* La8Bi4SbTe3 (0001) surface (R-3m), top layer a half layer of La, then 4 Bi and, on the other side, top layer a half layer of La, then SbTe3: r2SCAN+rVV10 mean surface energy γ 1.30 J/m^2, mean direction-averaged surface stress (tensile positive) 0.0 N/m